Calculated properties

Formula  Case  Method  Remark  EB(C 1s) (adsorbate-free surface E_vac = 0, calibrated to one experimental line) [eV]
hydroxylated (001) surface of monoclinic HfO₂ with 7.6 bridging OH groups per nm²  C atom (in C11H24N3Zr; bonded to H and 2 C; one of 4 alike) of reacted ZrCp(NMe2)3 (turned into C11H24N3Zr (with H from the slab, on Hf and O)), adsorbate coverage of 0.95 per nm²  PBEsol ΔSCF on r2SCAN+rVV10 geometries  its lab check passed, but had no case like this; other products may be lower  288.64